Simulation summary

SnBi2Te4, sheet
functional: LDA
remark: doubtful: it includes the strain energy of another functional's geometry
formation energy per atom: -0.2 eV/atom

Ga1 In1 P1 Sb1 [P3m1]
functional: r2SCAN
remark: doubtful: it includes the strain energy of another functional's geometry
formation energy per atom: -0.2 eV/atom

Nb3 S1 Te7 W1 [Pm]
functional: LDA
remark: doubtful: it includes the strain energy of another functional's geometry
formation energy per atom: -0.4 eV/atom

WSSe [R3m]
functional: optB88-vdW
remark: doubtful: it includes the strain energy of another functional's geometry
formation energy per atom: -0.7 eV/atom

HgGeN2 [P-6m2]
functional: LDA
remark: doubtful: it includes the strain energy of another functional's geometry
formation energy per atom: 1.0 eV/atom

Heusler LiAg2Sn
functional: PBEsol
formation energy per atom: -0.3 eV/atom

Ge1 N2 Zn1 [P21/c]
functional: PET-OMat-S (machine-learned potential)
formation energy per atom: -0.2 eV/atom

Cd1 Cu1 O4 Zn2 [Pm]
functional: PBE
remark: doubtful: the cell isn't fully relaxed
formation energy per atom: -1.0 eV/atom

LaAlTa2Se8 [C2]
functional: PBE
formation energy per atom: -0.8 eV/atom

Cu1 I1 Li2 S3 Te1 [Cm]
functional: PBE
formation energy per atom: -0.6 eV/atom

CuAu-I ordered InGaAs2
functional: PET-MAD-S 1.6+D3(BJ) (machine-learned potential)
formation energy per atom: -0.4 eV/atom

In2 S1 Te1 [Fmmm]
functional: PET-MAD-S 1.6 (machine-learned potential)
formation energy per atom: -0.5 eV/atom